Ba4Nb2O9 in P-3m1; r²SCAN; ΔEf -3.12 eV atom⁻¹